When Gd_Al in YAG (yttrium aluminium garnet) (site 16a, first coordination shell 6 × O, average site–O distance 1.92 Å) is calculated with DFT-r2SCAN, the minimum Gd–O interatomic distance in charge state 0 is 2.22 Å and the distance of the Gd atom from the lattice site, charge 0 is 0.00 Å.